Simulation summary

* Mg<sub>2</sub>Sc<sub>6</sub>O in Fm-3m, #225: HSE06 hybrid DFT density of states within about 0.2 eV of the Fermi level 0.701 states/eV per atom, shear modulus (Hill average) 46.04 GPa, Young's modulus (Hill average) 111.7 GPa, elastic constant C11 103.0 GPa, elastic constant C12 46.04 GPa, elastic constant C44 63.56 GPa
* SrMgAl<sub>4</sub> in P6/mmm, #191, [11-20] axis strained uniaxially by -2%: HSE06 hybrid DFT computed band gap 0.0 eV